| compound | space group | case | method | remark | E_surf [J/m^2] |
|---|---|---|---|---|---|
| (111) ScIn22MoSe30S6 surface | Cm | - | r2SCAN+rVV10 | perhaps lowered by a distortion | 0.5 |
| (001) Rb7Ce4GdS12 surface | P2/m | - | DFT-r2SCAN | - | 0.5 |
| La3TaSeS6 | P63 | (20-21) surface | DFT-r2SCAN | perhaps lowered by a distortion | 0.6 |
| kagome FeSn | P6/mmm | (30-31) surface | DFT-r2SCAN | - | 1.1 |
| (100) chalcopyrite MgGeAs2 surface | - | - | DFT-r2SCAN | - | 0.8 |
| (112) LuNi3B2 surface | Cmmm | spin polarization neglected | DFT-r2SCAN | - | 2.1 |
| (11-20) Dy15AsO24 surface | R3 | - | DFT-r2SCAN | - | 1.1 |
| (101) TiWFe4BeSi surface | I41md | spin polarization neglected | DFT-r2SCAN | may be polar | 3.4 |
| Li2ZrTeO6 | R3 | (01-15) surface | DFT-r2SCAN | - | 1.4 |
| (131) Li4Sr2CaSi2N6 surface | Cm | - | DFT-r2SCAN | - | 1.0 |
| Ba2Pd3Ag8Cd6 | R-3m | (11-23) surface | DFT-r2SCAN | - | 0.8 |
| (01-15) La2Ni2S surface | R-3m | - | DFT-r2SCAN | - | 0.8 |
| (22-1) Ba3Si6O12N2 surface | Cm | - | DFT-r2SCAN | - | 1.0 |
| LiRhPd3Zn3 | R-3m | (01-12) surface | DFT-r2SCAN | - | 1.7 |
| Ni3CuZn4 | Pmm2 | (001) surface, no spin | DFT-r2SCAN | - | 1.4 |
| (21-31) Mg3BeGa5 surface | P-62m | - | DFT-r2SCAN | - | 0.8 |
| (010) CsReO4 surface | Pbcn | - | r2SCAN+rVV10 | - | 0.2 |
| (102) Li2BeSiC2 surface | I-42d | - | DFT-r2SCAN | - | 1.5 |
| (012) Ni4GeAs surface | Pnma | spin polarization neglected | DFT-r2SCAN | - | 1.3 |
| (114) BeGeSb2 surface | I-42d | - | r2SCAN+rVV10 | - | 0.9 |
| (20-1) Sc5Ta2N8 surface | C2/m | - | DFT-r2SCAN | - | 1.4 |
| Mg2NiRhAs2 | P-4m2 | (111) surface, no spin | DFT-r2SCAN | - | 0.8 |
| (001) InGaS2 surface | Cmc21 | - | r2SCAN+rVV10 | - | 0.1 |
| (130) Ag2GeTe3 surface | Cc | - | r2SCAN+rVV10 | - | 0.4 |